Relaxed structures from a DFT study of Ni on Ga's site at the perfect screw dislocation in GaP (F-43m)

They can include metastable forms and reference structures, such as a clean host or a free molecule. Learned potentials proposed many of the starting structures, and made any amorphous part.

The defect in the dipole's cell (Ga287NiP288, net moment 1 μB), relaxed in r2SCAN:
576
Lattice="20.4179 -18.8984 1.9269 19.8643 18.8984 -1.9277 0 0 15.4207" pbc="T T T"
Ga 28.949 9.827 -0.933
P 13.309 8.99 -0.72
P 26.707 9.093 -0.725
Ga 13.305 6.629 -0.648
Ga 15.532 9.795 -0.576
Ga 24.45 13.033 -0.571
P 17.796 5.891 -0.485
P 24.485 5.941 -0.542
Ga 20.019 6.697 -0.469
P 20.008 9.059 -0.51
Ga 22.234 9.864 -0.546
P 15.53 12.159 -0.546
P 22.223 12.227 -0.487
Ga 17.753 12.96 -0.456
Ga 17.825 3.532 -0.343
P 17.732 15.318 -0.311
Ga 19.942 16.138 -0.282
Ga 39.151 0.387 0.029
P 19.869 18.493 -0.023
Ga 5.562 0.459 0.102
Ga 28.939 0.521 0.226
P 24.714 -3.512 0.369
Ga 13.577 -2.844 0.37
P 5.474 2.807 0.374
Ga 34.536 3.419 0.443
Ga 26.94 -2.696 0.459
P 32.335 2.47 0.643
Ga 7.699 3.558 0.611
Ga 11.35 -6.057 0.747
P 11.395 -3.737 0.665
P 7.701 5.93 0.712
P 29.229 -6.661 0.804
Ga 30.088 6.667 0.873
P 9.94 9.046 0.945
P 30.087 9.035 0.946
Ga 9.933 6.678 1.026
P 9.091 -6.708 1.076
Ga 31.445 -5.874 1.137
P 31.424 -3.47 1.219
Ga 27.838 3.669 1.247
P 27.83 5.999 1.17
Ga 12.178 9.798 1.156
Ga 25.591 9.881 1.241
P 12.237 2.68 1.295
P 14.438 5.86 1.322
P 25.59 12.249 1.311
Ga 14.391 12.979 1.346
Ga 16.663 6.661 1.42
Ga 23.367 6.726 1.393
P 16.655 9.025 1.367
P 23.36 9.088 1.366
Ga 18.881 9.826 1.418
P 4.553 -3.5 1.523
Ga 6.766 -2.665 1.456
Ga 33.647 -2.701 1.455
P 10.302 -0.554 1.507
P 25.634 2.796 1.515
Ga 14.453 3.496 1.468
P 21.143 5.919 1.466
P 18.869 12.187 1.467
Ga 21.091 12.995 1.465
P 18.95 2.743 1.619
Ga 21.166 3.558 1.602
P 21.058 15.354 1.619
P 33.525 -0.299 1.703
Ga 12.441 0.354 1.847
Ga 25.622 0.425 1.812
P 16.825 -0.434 1.948
P 23.432 -0.379 1.899
Ga 2.196 0.422 1.932
Ga 19.031 0.389 1.895
P 6.684 -0.325 2.01
Ga 35.79 0.38 1.951
P 19.22 -16.157 2.212
Ga 21.436 -15.337 2.223
P 21.341 -3.547 2.198
Ga 16.888 -2.791 2.189
Ga 23.557 -2.726 2.234
P 14.674 -3.607 2.317
P 35.738 2.722 2.314
Ga 4.36 3.586 2.314
P 21.414 -12.977 2.356
Ga 16.922 -12.271 2.404
Ga 23.637 -12.172 2.426
Ga 19.151 -9.085 2.4
P 19.147 -6.721 2.35
Ga 14.684 -5.967 2.446
Ga 21.37 -5.907 2.352
P 14.69 -13.092 2.506
P 16.925 -9.901 2.451
P 23.637 -9.808 2.453
P 25.869 -6.637 2.506
P 28.136 -3.479 2.517
Ga 10.197 -2.803 2.503
Ga 25.863 -8.999 2.58
P 8.824 2.886 2.625
Ga 31.229 3.483 2.629
Ga 12.458 -9.115 2.659
P 12.462 -6.758 2.671
Ga 28.108 -5.854 2.679
P 31.222 5.857 2.737
Ga 28.904 0.565 2.839
Ga 8.742 0.564 2.9
Ga 28.953 9.847 2.923
P 11.078 5.875 3.019
P 32.597 -6.738 3.061
Ga 7.965 -5.866 3.063
P 28.971 2.883 3.128
Ga 11.077 3.501 3.119
Ga 26.713 6.737 3.145
P 13.296 9.026 3.134
P 26.713 9.098 3.142
P 7.987 -3.488 3.224
Ga 30.348 -2.783 3.227
Ga 13.307 6.657 3.207
P 24.487 5.947 3.314
P 20.005 9.052 3.344
Ga 15.523 9.818 3.269
Ga 22.231 9.858 3.309
P 15.511 12.188 3.292
Ga 24.448 13.025 3.279
P 34.793 -3.539 3.384
Ga 24.507 3.586 3.431
P 17.789 5.881 3.369
Ga 20.013 6.69 3.385
P 22.222 12.22 3.367
Ga 17.741 12.972 3.397
Ga 37.023 -2.778 3.55
Ga 3.406 -2.724 3.509
P 15.589 2.703 3.454
P 22.291 2.777 3.546
Ga 17.812 3.518 3.512
P 17.711 15.332 3.542
Ga 19.928 16.146 3.577
P 26.843 -0.323 3.735
P 3.263 -0.378 3.841
P 20.158 -0.405 3.84
P 36.972 -0.426 3.814
Ga 15.632 0.357 3.817
Ga 22.353 0.422 3.807
P 19.846 18.5 3.849
P 13.384 -0.459 3.92
Ga 5.444 0.426 3.924
Ga 32.612 0.39 3.853
Ga 39.175 0.394 3.856
P 22.562 -16.122 4.127
P 18.012 -3.581 4.129
Ga 20.225 -2.76 4.099
Ga 18.094 -15.369 4.169
P 24.7 -3.497 4.222
Ga 13.526 -2.81 4.224
P 30.475 -0.54 4.219
P 5.485 2.798 4.231
P 18.068 -13.012 4.31
Ga 20.292 -12.203 4.291
P 20.284 -9.842 4.33
P 22.503 -6.671 4.305
Ga 18.032 -5.941 4.272
Ga 26.914 -2.661 4.286
Ga 34.594 3.502 4.3
P 24.759 -12.953 4.359
Ga 15.814 -9.113 4.394
Ga 22.51 -9.034 4.364
P 15.813 -6.752 4.359
Ga 24.729 -5.861 4.39
Ga 13.586 -12.274 4.472
Ga 26.984 -12.165 4.528
P 13.592 -9.915 4.537
P 26.985 -9.807 4.531
P 11.28 -3.512 4.501
P 32.377 2.695 4.476
Ga 7.688 3.673 4.507
Ga 11.301 -5.908 4.595
P 7.683 6.003 4.581
Ga 29.221 -9.057 4.749
P 29.23 -6.697 4.665
Ga 30.076 6.666 4.723
P 9.94 9.049 4.804
P 30.081 9.034 4.797
P 9.083 -6.681 4.937
Ga 9.936 6.686 4.881
Ga 31.49 -6.044 4.991
P 27.842 5.926 5.036
Ga 12.177 9.794 5.047
P 31.537 -3.726 5.064
Ga 27.843 3.555 5.132
Ga 25.581 9.887 5.095
P 12.224 2.632 5.179
P 14.431 5.844 5.173
Ga 23.361 6.722 5.248
P 16.65 9.026 5.211
P 23.356 9.084 5.222
P 25.575 12.245 5.17
Ga 14.401 12.937 5.232
Ga 6.784 -2.701 5.285
Ga 14.446 3.473 5.331
P 21.138 5.919 5.32
Ga 16.657 6.658 5.27
Ga 18.878 9.827 5.27
P 18.868 12.191 5.316
Ga 21.093 13 5.317
P 4.559 -3.514 5.373
Ga 33.715 -2.823 5.357
P 25.618 2.807 5.372
Ga 8.711 0.521 5.52
P 18.948 2.743 5.469
Ga 21.164 3.56 5.452
P 21.062 15.361 5.468
Ga 25.708 0.46 5.636
P 33.783 -0.47 5.677
P 16.823 -0.441 5.743
Ga 19.02 0.386 5.717
P 6.572 -0.374 5.801
P 23.491 -0.365 5.755
Ga 2.19 0.422 5.821
Ga 35.934 0.369 5.802
Ga 12.352 0.318 5.915
Ga 16.88 -2.795 6.029
P 19.227 -16.153 6.061
Ga 21.441 -15.34 6.074
P 14.669 -3.614 6.139
P 21.349 -3.537 6.062
Ga 23.565 -2.713 6.096
P 21.418 -12.98 6.209
P 19.154 -6.709 6.211
Ga 21.376 -5.898 6.212
P 35.759 2.709 6.157
Ga 4.357 3.585 6.155
Ga 16.943 -12.237 6.262
Ga 23.64 -12.174 6.282
P 16.937 -9.876 6.311
P 23.633 -9.813 6.307
Ga 19.162 -9.07 6.259
Ga 14.682 -5.974 6.287
P 28.09 -3.512 6.34
P 14.719 -13.035 6.368
Ga 25.861 -9.022 6.43
P 25.855 -6.659 6.355
P 8.818 2.761 6.416
Ga 12.454 -9.117 6.48
P 12.454 -6.756 6.467
Ga 28.086 -5.875 6.521
P 30.438 -0.563 6.526
Ga 31.183 3.507 6.52
Ga 10.197 -2.896 6.57
P 31.207 5.874 6.597
Ga 28.947 9.832 6.779
Ga 7.946 -5.879 6.931
Ga 30.338 -2.889 6.868
P 10.289 -0.571 6.911
P 11.064 5.866 6.871
P 32.594 -6.747 6.98
P 28.962 2.771 7.042
Ga 11.037 3.499 6.95
Ga 26.704 6.744 6.973
P 13.308 8.986 6.99
P 26.706 9.097 6.985
P 7.948 -3.515 7.11
Ga 13.304 6.627 7.062
Ga 15.531 9.791 7.131
Ga 24.45 13.032 7.14
P 17.794 5.893 7.223
P 24.484 5.943 7.168
Ga 20.018 6.697 7.241
P 20.006 9.059 7.199
Ga 22.233 9.864 7.164
P 15.527 12.152 7.161
P 22.222 12.227 7.223
P 34.806 -3.603 7.297
P 15.614 2.711 7.314
Ga 24.499 3.583 7.303
Ga 17.747 12.959 7.256
Ga 37.016 -2.791 7.425
Ga 3.415 -2.716 7.359
P 22.282 2.777 7.4
Ga 17.825 3.533 7.365
P 17.722 15.319 7.402
Ga 19.933 16.138 7.433
Ga 32.496 0.323 7.53
P 26.718 -0.373 7.65
Ga 22.332 0.421 7.638
P 3.334 -0.367 7.709
P 20.124 -0.401 7.686
P 36.959 -0.44 7.726
Ga 15.793 0.367 7.667
Ga 39.153 0.387 7.744
P 19.841 18.491 7.708
P 13.642 -0.486 7.756
Ga 5.555 0.456 7.818
Ga 28.855 0.528 7.916
P 22.557 -16.12 7.988
Ga 18.104 -15.368 8.025
P 17.995 -3.574 7.982
Ga 20.21 -2.756 7.951
Ga 20.296 -12.204 8.145
Ga 18.023 -5.935 8.128
P 24.704 -3.514 8.08
Ga 13.578 -2.843 8.08
P 5.47 2.804 8.088
Ga 34.586 3.469 8.133
P 18.075 -13.011 8.163
P 24.76 -12.952 8.218
P 20.287 -9.844 8.185
Ga 22.511 -9.038 8.221
P 15.8 -6.74 8.216
P 22.502 -6.677 8.161
Ga 24.727 -5.873 8.245
Ga 26.928 -2.699 8.166
Ga 13.578 -12.251 8.331
Ga 15.806 -9.102 8.252
P 32.365 2.629 8.287
Ga 7.696 3.554 8.323
Ga 26.98 -12.147 8.413
P 13.574 -9.884 8.394
P 26.984 -9.791 8.399
P 11.396 -3.736 8.375
P 7.698 5.926 8.424
P 29.221 -6.677 8.515
Ga 11.351 -6.055 8.457
Ga 29.226 -9.046 8.607
Ga 30.082 6.68 8.589
Ga 9.93 6.671 8.738
P 9.936 9.038 8.657
P 30.085 9.044 8.662
P 9.091 -6.704 8.787
Ga 31.439 -5.904 8.852
P 31.421 -3.512 8.933
P 27.827 6.003 8.88
Ga 12.175 9.784 8.871
P 12.237 2.679 9.006
Ga 27.831 3.673 8.951
P 14.437 5.859 9.033
Ga 25.592 9.88 8.954
P 25.591 12.248 9.022
Ga 16.663 6.66 9.129
Ga 23.367 6.726 9.105
P 16.654 9.022 9.077
P 23.36 9.088 9.077
Ga 18.88 9.825 9.128
Ga 14.398 12.931 9.075
P 4.553 -3.501 9.234
Ga 33.665 -2.807 9.213
Ga 6.766 -2.667 9.167
P 10.303 -0.554 9.216
P 25.628 2.798 9.225
Ga 14.453 3.496 9.179
P 21.143 5.919 9.177
P 18.868 12.186 9.177
Ga 21.09 12.994 9.175
P 18.95 2.744 9.33
Ga 21.165 3.558 9.314
P 21.056 15.352 9.329
P 33.528 -0.463 9.531
Ga 25.587 0.427 9.525
P 23.407 -0.379 9.614
Ga 12.441 0.354 9.557
Ga 19.032 0.39 9.607
Ga 35.763 0.355 9.649
P 16.826 -0.433 9.659
P 6.684 -0.328 9.722
Ga 2.176 0.419 9.654
P 19.223 -16.156 9.923
Ga 21.437 -15.337 9.935
P 21.337 -3.546 9.91
Ga 16.888 -2.79 9.901
Ga 23.551 -2.726 9.945
P 14.675 -3.605 10.028
P 35.724 2.702 10.015
Ga 4.354 3.583 10.027
P 21.415 -12.978 10.067
Ga 16.936 -12.251 10.112
Ga 23.637 -12.173 10.137
Ga 19.157 -9.078 10.111
P 19.148 -6.716 10.062
Ga 21.37 -5.905 10.064
P 14.71 -13.06 10.209
P 16.932 -9.887 10.161
P 23.635 -9.81 10.164
P 25.863 -6.641 10.216
Ga 14.685 -5.965 10.158
P 28.125 -3.488 10.222
Ga 10.198 -2.804 10.213
Ga 25.86 -9.003 10.29
P 8.823 2.885 10.336
Ga 31.222 3.481 10.349
Ga 12.46 -9.111 10.371
P 12.463 -6.755 10.383
Ga 28.101 -5.862 10.386
P 31.225 5.852 10.445
Ga 28.881 0.564 10.53
Ga 8.743 0.563 10.61
Ga 28.956 9.839 10.643
P 11.078 5.872 10.731
P 32.595 -6.757 10.778
Ga 7.967 -5.87 10.777
P 28.966 2.88 10.829
Ga 11.077 3.499 10.831
P 13.297 9.021 10.849
P 7.988 -3.491 10.935
Ga 30.338 -2.81 10.926
Ga 13.306 6.653 10.92
Ga 26.715 6.734 10.86
P 26.714 9.095 10.856
P 24.488 5.947 11.027
Ga 15.528 9.803 10.988
Ga 22.231 9.857 11.019
P 15.518 12.166 11.02
Ga 24.449 13.024 10.989
P 34.803 -3.61 11.123
Ga 24.507 3.586 11.145
P 17.789 5.88 11.08
Ga 20.013 6.69 11.095
P 20.005 9.051 11.054
P 22.223 12.219 11.076
Ga 17.743 12.966 11.111
Ga 3.405 -2.726 11.219
P 15.589 2.703 11.165
Ga 17.812 3.518 11.223
Ga 37.01 -2.792 11.271
P 22.291 2.777 11.259
P 17.713 15.326 11.256
Ga 19.927 16.142 11.288
P 26.828 -0.322 11.434
Ga 15.632 0.357 11.529
Ga 22.349 0.422 11.527
P 13.384 -0.46 11.631
P 3.261 -0.38 11.553
P 20.155 -0.404 11.557
P 36.891 -0.441 11.557
Ga 32.578 0.321 11.623
Ga 5.443 0.425 11.634
Ga 39.117 0.382 11.59
P 19.838 18.496 11.558
P 22.555 -16.125 11.843
P 18.011 -3.581 11.841
Ga 20.224 -2.76 11.812
Ga 18.081 -15.383 11.879
P 24.7 -3.497 11.931
Ga 13.526 -2.811 11.935
P 30.433 -0.568 11.892
P 5.484 2.797 11.943
P 18.064 -13.021 12.019
Ga 20.287 -12.208 12.002
P 20.282 -9.845 12.041
P 22.502 -6.672 12.016
Ga 18.032 -5.941 11.984
Ga 26.913 -2.657 11.993
Ga 34.586 3.48 12.009
P 24.755 -12.956 12.072
Ga 15.815 -9.113 12.106
Ga 22.508 -9.036 12.076
P 15.812 -6.752 12.07
Ga 24.729 -5.86 12.101
Ga 13.591 -12.276 12.182
Ga 26.98 -12.168 12.24
P 13.592 -9.917 12.249
P 26.981 -9.81 12.242
P 11.28 -3.513 12.212
P 32.377 2.649 12.174
Ga 7.688 3.672 12.218
Ga 11.301 -5.909 12.308
P 7.683 6.004 12.292
P 29.224 -6.703 12.373
Ga 30.09 6.633 12.449
Ga 29.216 -9.062 12.46
P 30.087 9.01 12.516
P 9.94 9.051 12.515
Ga 9.936 6.687 12.592
P 9.084 -6.686 12.652
Ga 31.481 -6.058 12.703
P 27.847 5.916 12.749
P 31.522 -3.743 12.771
Ga 27.848 3.545 12.846
Ga 12.177 9.796 12.759
Ga 25.581 9.886 12.807
P 12.225 2.632 12.89
P 14.432 5.843 12.885
P 16.653 9.02 12.929
P 23.356 9.084 12.933
P 25.575 12.244 12.881
Ga 14.401 12.937 12.948
Ga 6.786 -2.702 12.995
Ga 14.446 3.472 13.042
P 21.138 5.919 13.032
Ga 16.658 6.654 12.985
Ga 23.362 6.721 12.961
Ga 18.881 9.825 12.981
P 18.872 12.187 13.027
Ga 21.096 12.998 13.026
P 4.561 -3.515 13.081
Ga 33.699 -2.856 13.065
P 25.621 2.802 13.084
Ga 8.714 0.521 13.228
P 18.949 2.743 13.181
Ga 21.164 3.56 13.165
P 21.068 15.359 13.176
Ga 19.018 0.386 13.431
Ga 25.725 0.456 13.354
P 33.632 -0.537 13.538
P 6.577 -0.375 13.508
P 16.822 -0.441 13.455
P 23.502 -0.364 13.471
Ga 2.184 0.421 13.528
Ga 12.352 0.318 13.626
Ga 35.817 0.332 13.575
Ga 16.879 -2.796 13.741
P 19.206 -16.162 13.778
Ga 21.426 -15.347 13.788
P 21.351 -3.538 13.773
Ga 23.568 -2.714 13.808
P 21.412 -12.985 13.921
P 19.153 -6.712 13.922
Ga 21.376 -5.9 13.922
P 14.667 -3.616 13.851
P 35.721 2.683 13.883
Ga 4.355 3.586 13.865
Ga 16.937 -12.247 13.972
Ga 23.637 -12.174 13.993
P 16.935 -9.884 14.022
P 23.634 -9.812 14.018
Ga 19.159 -9.075 13.97
Ga 14.681 -5.977 13.998
P 28.111 -3.48 14.045
P 14.714 -13.054 14.077
Ga 25.865 -9.014 14.141
P 25.866 -6.647 14.065
P 8.82 2.762 14.125
Ga 12.455 -9.125 14.194
P 12.453 -6.763 14.179
Ga 28.101 -5.854 14.23
P 30.578 -0.488 14.185
Ga 10.196 -2.897 14.281
Ga 31.208 3.404 14.254
P 31.224 5.807 14.323
Ga 7.946 -5.88 14.643
Ga 30.366 -2.826 14.57
P 10.289 -0.571 14.622
P 11.065 5.868 14.581
P 32.593 -6.743 14.693
Ga 11.039 3.5 14.66
Ga 26.707 6.739 14.686
P 7.948 -3.516 14.821
P 28.963 2.757 14.759
P 34.804 -3.601 15.011
P 15.615 2.71 15.025
Ga 24.503 3.58 15.014
Ga 37.017 -2.794 15.138
Ga 3.42 -2.716 15.067
P 22.284 2.776 15.111
Ni 32.442 0.296 15.257
P 3.343 -0.366 15.409
P 20.129 -0.401 15.398
P 26.778 -0.372 15.357
P 36.957 -0.444 15.443
Ga 15.791 0.366 15.378
Ga 22.34 0.42 15.351
P 13.641 -0.487 15.467
P 22.554 -16.121 15.697
Ga 18.074 -15.388 15.742
P 17.995 -3.576 15.693
Ga 20.21 -2.757 15.661
Ga 18.021 -5.938 15.838
P 18.062 -13.027 15.876
P 24.761 -12.95 15.928
Ga 20.286 -12.213 15.857
P 20.283 -9.85 15.895
Ga 22.508 -9.04 15.931
P 15.798 -6.747 15.927
P 22.504 -6.678 15.871
Ga 13.575 -12.272 16.044
Ga 15.803 -9.111 15.963
Ga 24.731 -5.871 15.955
Ga 26.982 -12.143 16.123
P 13.572 -9.9 16.106
P 26.989 -9.785 16.109
Ga 29.23 -9.034 16.316
